Computed values

Calculations on WMoRuO9 (space group P4mm) (under biaxial strain of +1% in the (110) plane) with PET-OMat-S (machine-learned potential) yield a volume of 14.0 Å³ per atom.